Simulation summary

SiGe9 (I-4m2); DFT-HSE06; calculated E<sub>g</sub>: 0.9 eV
LiLaCoAl<sub>2</sub> (P4/mmm); DFT-HSE06; calculated E<sub>g</sub>: 0.0 eV